DFT results

[Ni(C6H5N3)(H2O)5]²⁺(aq) (octahedral, triplet, ligand bound by 1 ring N, protonated at ring N; ligand, in any protonation state: benzotriazole) was studied in B3LYP-D4/C-PCM with 12 explicit outer waters, where its average Ni–N(ring) bond length equals 2.074 Å, its Ni–water bond distance (avg.) equals 2.111 Å, its count of donated hydrogen bonds to outer-sphere water equals 10 and its number of hydrogen bonds donated to the solute by outer-shell water molecules equals 4.
aqueous [Ni(C6H8N3O2)(H2O)3]⁺ (octahedral, triplet, ligand bound by 1 amine N, 1 carboxyl O and 1 ring N, protonated at ring N; ligand, in any protonation state: L-histidinate) was studied in B3LYP-D4/C-PCM with 12 explicit outer waters, where its average Ni–N(ring) bond length equals 2.063 Å, its average bond distance between Ni and the amine N of the ligand equals 2.079 Å, its average Ni–O(carboxyl) bond length equals 2.095 Å, its Ni–water bond distance (avg.) equals 2.127 Å, its count of donated hydrogen bonds to outer-sphere water equals 7 and its number of hydrogen bonds donated to the solute by outer-shell water molecules equals 5.
Within B3LYP-D4/C-PCM with 12 explicit outer waters, the [Ni(CH2N5)(H2O)5]⁺ cation in water (octahedral, triplet, ligand bound by 1 ring N; ligand, in any protonation state: 5-aminotetrazolate) is found to have an average Ni–N(ring) bond length of 2.058 Å, a Ni–water bond distance (avg.) of 2.122 Å, a count of donated hydrogen bonds to outer-sphere water of 10 and a number of hydrogen bonds donated to the solute by outer-shell water molecules of 7.